Simulation summary

HSE06 gives orthorhombic ordered CdS0.5Te0.5 in Pmn21 a calculated energy gap of 1.20 eV.